Calculations on Co at an interstitial site in Si₂CN₄ in Aea2 with HSE06 (remark: a lower state may be missing; less sure for a partly filled d or f shell; the host's gap may be too narrow; this method missed its lab check) yield a (2-/-) level relative to the valence band maximum of 4.39 eV and a (2-/-) level's depth below the conduction band minimum of 1.39 eV.

Calculations on a Si atom (in Cl4Si2; bonded to 3 Cl and Si, and to N of the surface) of reacted Si2Cl6 (split into Cl4Si2 (on N and Si) and 2 × Cl (on Si)) on pristine β-Si₃N₄(0001) (coverage 0.67 × 10¹⁴ cm⁻²) with r2SCAN on r2SCAN+rVV10 geometries (remark: the surface is metastable, as it has a lower form; other products may be lower) yield a ground-state Bader charge of Si of 2.19 e, a Q_Bader of Si (final state, incl. core-hole charge) of 1.37 e and a core-hole-induced increase in the adsorbate's Bader electron count (overestimates CT) of 0.51.

Calculations on dissociation of adsorbed Si₂H₆ into 2 adsorbed SiH₃ on the Si-terminated NbSi₂(101̄2) surface precovered with 5.2 I per nm² (simulation cell of 1.53 nm² in the surface plane) with optB88-vdW//rev-vdW-DF2 (remark: not checked against measurements; the surface itself rearranges; an adsorbed state may be short-lived; the layer rearranges into a higher form than its reference, and a lower one may exist) yield a ΔEr (each adsorbed species calculated separately) of -0.92 eV.

Calculations on WCl5 adsorbed on bare monoclinic HfO2(001) (coverage 0.95 per nm², reacted: split into WCl4 (on Hf and O) and Cl (on Hf), 1 W-Cl bond opened) with rev-vdW-DF2//r2SCAN+rVV10 (remark: not checked against measurements; the surface is metastable, as it has a lower form; other products may be lower) yield an energy of reactive adsorption from the gas phase, negative for exothermic adsorption of -4.07 eV.

With r²SCAN, we obtain for a Ta substitutional on Mg in MgZn₃Se₄ in P4̄3m (ordered phase of the alloy) a Q_Bader(Ta), q = +3 of 1.93 e, a Q_Bader(Ta), q = +2 of 1.75 e and a Q_Bader(Ta), q = +1 of 1.51 e.

Calculations on FE Hf₀.₅Zr₀.₅O₂(111) (Pca2_1) between (111)-oriented rhodium plates with no voltage across them (6 cation planes thick, ordered alloy, fcc Rh strained to fit the film, abrupt single-domain model, polarization counted from cubic fluorite, with 1/2 O removed and 1/2 N added for each outermost cation at its top interface, polarized toward the top interface) with PBEsol with a finer k-mesh on r2SCAN+rVV10 geometries (remark: the same calculation in HSE06 missed its lab check) yield an electron barrier height for polarization directed away from the interface of 1.74 eV, an n-type SBH (polarization into the interface) of 1.50 eV, a hole barrier Φh at the interface with negative bound polarization charge of 2.28 eV and a hole barrier height for polarization directed toward the interface of 2.53 eV.

With r2SCAN+rVV10, we obtain for C on S's site beside C on S's site in the same plane in free-standing monolayer 2H-WS2 (remark: such values missed their lab check) a (0/+) level relative to the valence band maximum of -0.28 eV, a (0/+) level's depth below the conduction band minimum of 2.25 eV, a (+1/0) charge transition level relative to the vacuum level of -6.23 eV, a (-/0) level relative to the valence band maximum of 1.14 eV, a (-/0) level's depth below the conduction band minimum of 0.84 eV and a (0/-1) charge transition level relative to the vacuum level of -4.82 eV.

Calculations on an O vacancy with added H near the interface of SiO2 on the polar faces of 4H-SiC (3.1 Å into the amorphous SiO2 from interface 1, the Si face, (0001), of 4H-SiC against SiO2) with HISS (remark: one site in one model; the passivant doesn't stay bonded at the defect; not checked against measurements) yield an energy released on binding a free H atom, with the defect in charge state +2 both before and after of 1.99 eV and an Eb(H) (free-atom reference, EF = EV of 4H-SiC, positive if bound) of 2.94 eV.